Calculated properties

| Crystal | System | Method | Remark | net Rh GPC at 200 °C [atoms/nm²] |
|---|---|---|---|---|
| thermal ALD of Rh on Rh(111) using (EtCp)Rh(CO)2 followed by (CH3)3CNH2 | doses: 10 Pa for 2 s then 100 Pa for 10 s, with 5 s purges | a mean-field microkinetic model on optB88-vdW//rev-vdW-DF2 (worse than guessing on published processes) | this model missed its lab check; the model has no sink for the precursor's carbon, so any that stays limits growth; no growth of Rh, with solid C favoured; that may be false, as this functional puts deposition too far uphill | 0.048 |